DFT results

Q: What does MACE-MPA-0 (machine-learned potential) give for GaInTeS in Ima2 (remark: doubtful: the cell and its end members may not have kept one structure)?
A: The formation energy referenced to the I4/mcm phases of InGaTe2 and InGaS2 is 14.15 meV per atom.